Computed values

Q: What does PBEsol give for monoclinic ordered In0.8Ga0.2Sb0.6As0.4 [Cm]?
A: The mean nearest-neighbour (NN) distance of antimony for a coordination number of 4 is 2.763 Å and the mean nearest-neighbour (NN) distance of arsenic for a coordination number of 4 is 2.630 Å.

Task: estimate the r²SCAN result for monoclinic In2GaAl3Sb5As [Cm].
Answer: mean nearest-neighbour (NN) distance of antimony for a coordination number of 4 2.719 Å and mean nearest-neighbour (NN) distance of arsenic for a coordination number of 4 2.574 Å

Task: estimate the PBE result for orthorhombic ordered Ga0.5Al0.5Sb0.5As0.5 [I2_12_12_1].
Answer: mean nearest-neighbour (NN) distance of antimony for a coordination number of 4 2.676 Å

Q: What does PBEsol give for monoclinic ordered In0.5Ga0.25Al0.25Sb [Cm]?
A: The mean nearest-neighbour (NN) distance of antimony for a coordination number of 4 is 2.739 Å.

Q: What does PBEsol give for triclinic KCrSbAsS7 [P1]?
A: The mean nearest-neighbour (NN) distance of antimony for a coordination number of 4 is 2.408 Å.

Q: What does PBE give for monoclinic Sb2Y3Al3N8 [Pm]?
A: The mean nearest-neighbour (NN) distance of antimony for a coordination number of 4 is 2.324 Å.

Task: estimate the PBEsol result for triclinic ordered AlSb0.5P0.1As0.4 [P1].
Answer: mean nearest-neighbour (NN) distance of antimony for a coordination number of 4 2.645 Å

Q: What does r²SCAN give for In6P4SbAs [C222]?
A: The mean nearest-neighbour (NN) distance of antimony for a coordination number of 4 is 2.764 Å.

Q: What does PBE give for orthorhombic ordered In0.75Al0.25Sb0.25P0.75 [Pmm2]?
A: The mean nearest-neighbour (NN) distance of antimony for a coordination number of 4 is 2.730 Å.